At the ωB97M-V//ωB97X-D3(BJ) level, the gas-phase dissociative ionization e⁻ + InMe(NHtBu) → InMe⁺ + NHtBu + 2 e⁻ (remark: not checked against measurements) shows a thermochemical threshold energy at 0 K of 8.78 eV.
According to optB88-vdW//r2SCAN+rVV10, the reaction [CHO2]* + HfCp(NMe2)3 → NMe2* + [CHO2]Hf(C5H5)(NMe2)2* (HfCp(NMe2)3 = (cyclopentadienyl)tris(dimethylamido)hafnium) at a full inhibitor layer of HCOOH (bound by HCOOH → CHO2* + ½ H2; 7.6 per nm²) on clean (0001) facet of Ru (supercell area of 1.57 nm²) (remark: not checked against measurements; a surface atom is drawn up, over an unknown barrier; from a constrained structure, not a true saddle; its electronic state is in doubt) has a transition-state energy (relative to the separated reactants) of 2.92 eV and an activation barrier (from the adsorbed state) of 4.14 eV.
At the RPBE level, Co(0001)-supported Au2 cluster (minimum-energy configuration found, non-reacted with the surface) (remark: the same calculation in r2SCAN+rVV10 missed its lab check) shows a binding energy per atom against isolated adatoms (positive if bound) of 0.00 eV, an energy to detach one atom as an isolated adatom of -0.01 eV, an energy per atom relative to the bulk metal of -0.13 eV and a binding energy per atom against free atoms (positive if bound) of 2.59 eV.
At the rev-vdW-DF2 level, Al(EtCp) adsorbed on Al/Co-terminated CoAl(110) (remark: this method missed its lab check on binding energies) shows a harmonic free energy of adsorption at 10 Pa (200 °C) of -1.80 eV, a harmonic free energy of adsorption at 10 Pa (300 °C) of -1.53 eV and a harmonic free energy of adsorption at 10 Pa (400 °C) of -1.25 eV.